a free-standing (101) film of 8 cation layers cut from polar orthorhombic (Pca21) ZrO2, polar axis c, at +3% biaxial strain, bare; r2SCAN on r2SCAN+rVV10 geometries (remark: not checked against measurements); energy of the equally strained crystal that it was cut from relative to the bulk monoclinic (P21/c) phase without strain 101.1 meV per cation
freestanding (011)-oriented Hf0.5Zr0.5O2 thin film 8 cation layers thick, cut from the ferroelectric orthorhombic Pca2_1 phase, polar axis c, Hf and Zr in alternate planes, at -3% biaxial strain, bare, faces named by its polarization as cut; r2SCAN+rVV10 (remark: not checked against measurements); energy of the equally strained crystal that it was cut from relative to the bulk monoclinic (P21/c) phase without strain 115.3 meV per cation
freestanding (100)-oriented HfO2 thin film 6 cation layers thick, cut from the ferroelectric orthorhombic Pca2_1 phase, polar axis along c, under +3% biaxial strain, clean surfaces; r2SCAN+rVV10 (remark: not checked against measurements); energy of the equally strained crystal that it was cut from relative to the bulk monoclinic (P21/c) phase without strain 131.0 meV per cation